Computed values

[DFT (r2SCAN)] Mg15Hf15VRuB64 [P6/mmm] (remark: the magnetic order is undecided): maximum on-site magnetic moment = 0.96 μB, volume magnetization μ0M = 0.01 T, magnitude of the spin polarisation P at the Fermi energy = 1 %